Crystal & Space group & Functional & Shear modulus [GPa] & Young's modulus [GPa] & experiment \\
\hline
Y$_{4}$Ga$_{2}$N & I4/mmm & r²SCAN+rVV10 & 42 & 108 & - \\
CdIn$_{4}$Sb$_{4}$Se & R3m & r²SCAN+rVV10 & 21 & 54 & - \\
Cs$_{2}$Mg$_{3}$SnP$_{4}$ & Cm & r²SCAN+rVV10 & 24 & 60 & - \\
GaSn$_{2}$Bi & I-42d & GGA-PBEsol & 18 & 47 & - \\
paraelectric LiNbO3 & R-3c & r²SCAN & 103 & 253 & LiNbO3 (R3c): shear modulus = 68 GPa, Young's modulus = 170 GPa \\
BaGdCl$_{5}$ & C2/c & r²SCAN+rVV10 & 18 & 49 & - \\
Y$_{3}$MgIn$_{2}$ & Cmmm & r²SCAN+rVV10 & 33 & 84 & - \\
Hf$_{2}$In$_{5}$ & P4/mbm & r²SCAN+rVV10 & 54 & 134 & - \\
V$_{2}$RuN & P6$_{3}$/mmc & r²SCAN & 143 & 368 & - \\
Cs$_{6}$SBr$_{4}$ & R-3c & r²SCAN+rVV10 & 7 & 16 & - \\
Zn$_{16}$RhSi$_{15}$O$_{48}$ & P1 & r²SCAN & 49 & 122 & - \\
nickel antimonate (NiSb$_{2}$O$_{6}$) & P4$_{2}$/mnm & r²SCAN & 102 & 263 & - \\
CaZr$_{3}$O & Cmcm & r²SCAN & 38 & 96 & - \\
Ni$_{47}$PtCu$_{16}$ & I4/mmm & r²SCAN & 87 & 228 & - \\
Cr5SiB2 & I4/mcm & r²SCAN & 160 & 363 & - \\
ReGe2 & C2/m & r²SCAN & 104 & 260 & - \\
Hf3Au4 & I4/mmm & r²SCAN & 66 & 175 & - \\
Mg$_{2}$CoV$_{2}$O$_{8}$ & Cmce & r²SCAN+U & 67 & 171 & - \\
ZrZn & Pm-3m & LDA & 51 & 134 & - \\
Ti$_{5}$TaN$_{6}$ & C2/m & r²SCAN & 194 & 481 & - \\
ZrCuP$_{2}$ & P4/nmm & r²SCAN & 69 & 178 & - \\
Fe2 Nd1 Si2 & I4/mmm & r²SCAN & 70 & 177 & - \\
SrPd$_{2}$Pt$_{3}$ & P6/mmm & r²SCAN & 71 & 184 & - \\
Sr$_{4}$Hf$_{3}$O$_{10}$ & I4/mmm & r²SCAN+rVV10 & 93 & 233 & - \\